Calculated properties

## gaseous GeF4(OMe2)
PBE0-D3(BJ) results
dipole moment μ: 5.37 D
orbital energy of the HOMO: -9.27 eV
theoretical energy difference between the LUMO and the HOMO: 8.12 eV
zero-point vibrational energy (ZPVE): 243.1 kJ mol⁻¹
standard entropy S° at 298 K: 423 J/(mol K)
strongest IR band position (harmonic): 726 cm^-1

## gaseous Hf(OSiH2OSiH2(cyclo[CHCHCHCHCH]))Cl3
ωB97X-D3(BJ) results
molecular dipole moment: 3.47 D

## gaseous Mn(SiCl3)(CO)5, from the crystal with space group P21/c, 8 formula units per primitive cell
rev-vdW-DF2 results
molecular dipole moment: 2.65 D
average Mn–C bond length: 1.839 Å
average Mn–Si bond length: 2.404 Å

## gaseous SiH2ClI
ωB97X-D3(BJ) results
molecular dipole moment: 1.06 D

## gaseous SiMe3(NC4H8), NC4H8: pyrrolidino
PBE0-D3(BJ) results
dipole moment μ: 0.27 D
orbital energy of the HOMO: -6.04 eV
theoretical energy difference between the LUMO and the HOMO: 5.79 eV
zero-point vibrational energy (ZPVE): 604.6 kJ mol⁻¹
standard entropy S° at 298 K: 454 J/(mol K)
strongest IR band position (harmonic): 2939 cm^-1

## Fe + Ta system (two neutral atoms in free space), lowest electronic state found, positive if the Ta end is positive
scalar-relativistic r²SCAN results
dipole moment at R = 0.3 Å: -0.16 D
dipole moment at R = 0.35 Å: 0.99 D
dipole moment at R = 0.4 Å: -0.36 D
dipole moment at R = 0.45 Å: -1.50 D
dipole moment at R = 0.5 Å: 0.02 D
dipole moment at R = 0.6 Å: 4.45 D

## P + Cu system (two neutral atoms in free space), lowest electronic state found, positive if the Cu end is positive
scalar-relativistic r²SCAN results
dipole moment at R = 0.2 Å: 0.23 D
dipole moment at R = 0.25 Å: -5.42 D
dipole moment at R = 0.3 Å: -3.87 D
dipole moment at R = 0.35 Å: 0.47 D
dipole moment at R = 0.4 Å: 0.38 D
dipole moment at R = 0.45 Å: 0.64 D

## gaseous Co(SiH2Cl)Cl(CO)3
ωB97X-D3(BJ) results
molecular dipole moment: 3.19 D

## gaseous SiCl2(OH)2
PBE0-D3(BJ) results
dipole moment μ: 0.43 D
orbital energy of the HOMO: -9.19 eV
theoretical energy difference between the LUMO and the HOMO: 8.59 eV
zero-point vibrational energy (ZPVE): 85.0 kJ mol⁻¹
standard entropy S° at 298 K: 345 J/(mol K)
strongest IR band position (harmonic): 594 cm^-1

## gaseous HfCl3(OCH2CF3)
PBE0-D3(BJ) results
dipole moment μ: 2.41 D
orbital energy of the HOMO: -9.43 eV
theoretical energy difference between the LUMO and the HOMO: 7.88 eV
zero-point vibrational energy (ZPVE): 134.0 kJ mol⁻¹
standard entropy S° at 298 K: 492 J/(mol K)
strongest IR band position (harmonic): 1239 cm^-1

## gaseous RhH(SiH3)(acac)(CO), acac: acetylacetonate
ωB97X-D3(BJ) results
molecular dipole moment: 2.94 D

## gaseous SiHEt3
PBE0-D3(BJ) results
dipole moment μ: 0.61 D
orbital energy of the HOMO: -7.83 eV
theoretical energy difference between the LUMO and the HOMO: 7.64 eV
zero-point vibrational energy (ZPVE): 539.5 kJ mol⁻¹
standard entropy S° at 298 K: 425 J/(mol K)
strongest IR band position (harmonic): 3109 cm^-1

## an isolated pair of neutral Ar and Y atoms, lowest electronic state found, positive if the Y end is positive
scalar-relativistic r²SCAN results
dipole moment at R = 0.6 Å: -0.95 D
dipole moment at R = 0.7 Å: 1.37 D
dipole moment at R = 0.8 Å: 1.30 D
dipole moment at R = 0.9 Å: 0.26 D
dipole moment at R = 1 Å: 1.48 D
dipole moment at R = 1.1 Å: 0.75 D

## gaseous Ti(NMe2)4(OH2)
PBE0-D3(BJ) results
dipole moment μ: 2.51 D
orbital energy of the HOMO: -5.97 eV
theoretical energy difference between the LUMO and the HOMO: 5.35 eV
zero-point vibrational energy (ZPVE): 920.8 kJ mol⁻¹
standard entropy S° at 298 K: 672 J/(mol K)
strongest IR band position (harmonic): 2969 cm^-1

## an isolated pair of neutral C and Cr atoms, lowest electronic state found, positive if the Cr end is positive
scalar-relativistic r²SCAN results
dipole moment at R = 1.4 Å: 5.09 D

## gaseous AlH(CH3)Cl
PBE0-D3(BJ) results
permanent dipole moment: 1.88 D
E(HOMO): -8.23 eV
theoretical ε_LUMO − ε_HOMO: 7.02 eV
zero-point vibrational energy (ZPVE): 114.1 kJ mol⁻¹
standard entropy S° at 298 K: 312 J/(mol K)